{"compound": "GeSi7", "space_group": "I-42m, no. 121", "method": "GFN1-xTB (tight binding)", "V/N [Å^3/atom]": 22.3}
{"compound": "rock-salt MgSe", "space_group": "Fm-3m", "system": "-1.5% uniaxial strain along [111]", "method": "HSE", "calculated minimum direct energy gap [eV]": 3.464, "experimental value": "unstrained MgSe (zinc blende, F-43m): band gap 4.05 eV (300 K)"}
{"compound": "Ge2Se8SiSn", "space_group": "P-4, no. 81", "method": "GGA-PBEsol", "elastic Debye temperature θ_D [K]": 167.3}
{"compound": "mercury zinc telluride (HgZnTe2)", "space_group": "R3m, no. 160", "method": "MACE-MPA-0 (machine-learned potential)", "remark": "without LO-TO splitting", "highest-frequency Γ mode without LO–TO splitting [cm-1]": 168}
{"compound": "ClLiORb2", "space_group": "P4/mmm, no. 123", "method": "MS0", "calculated band-gap energy [eV]": 2.60}
{"compound": "LiCa3Ru2Ga6", "space_group": "R3m", "method": "r²SCAN", "V/N [Å^3/atom]": 18.2}
{"compound": "Cl2HRb", "space_group": "I4/mcm, no. 140", "method": "r²SCAN", "formation energy per atom [eV/atom]": -1.45}
{"compound": "InGa2P2As", "space_group": "I-4m2", "system": "+3.6% biaxial strain in the (001) plane", "method": "r²SCAN", "V/N [Å^3/atom]": 23.7}
{"compound": "intermetallic MnFeInGa", "space_group": "Pmmm, no. 47", "system": "-2% (010) biaxial strain", "method": "r²SCAN", "V/N [Å^3/atom]": 15.1}
{"compound": "radium gold bromide (RaAu2Br6)", "space_group": "Immm, no. 71", "method": "GGA-PBEsol", "lowest Γ-point phonon frequency excluding acoustic modes (imaginary reported as negative) [cm-1]": 21.92}
{"compound": "Zr2Pd4HgAu", "space_group": "Cmmm", "method": "r2SCAN+D3(BJ)", "formation energy per atom [eV/atom]": -0.68}
{"compound": "TiGe", "space_group": "P-6m2", "method": "LDA", "net magnetic moment μ [μB/atom]": 0.46}
{"compound": "Zn2Si2P2SbAs", "space_group": "C2", "method": "GGA-PBEsol", "directionally averaged hole effective mass (harmonic mean) [m0]": 0.216, "G_VRH [GPa]": 44.59, "modulus of elasticity (Hill average) [GPa]": 112.0, "largest normal-mode wavenumber at the simulation cell's Brillouin-zone center [cm-1]": 438.9, "ZnSiPAs–ZnSiPSb mixing energy (I212121 endmembers as reference) [meV/atom]": 3.666, "Voigt-Reuss-Hill Poisson ratio ν_VRH": 0.256}
{"compound": "zinc-blende BeTe", "system": "+2.25% shear, axes [110] and [001]", "method": "r²SCAN", "strain energy [meV/atom]": 1.865, "shear stress [GPa]": 1.169}
{"compound": "tantalum molybdenum aluminum carbide (Ta3MoAl2C2)", "space_group": "P3m1, no. 156", "method": "PET-OMAD-S (machine-learned potential)", "lowest Γ-point phonon frequency excluding acoustic modes (imaginary reported as negative) [cm-1]": 64.35}
{"compound": "V2ZnPd5", "space_group": "I4/mmm", "method": "r²SCAN", "density [g/cm^3]": 9.953, "mean nearest-neighbour (NN) spacing [Å]": 2.717, "a-axis length [Å]": 5.601, "lattice parameter c [Å]": 7.438, "average of the 12 shortest interatomic distances from the Zn site [Å]": 2.745}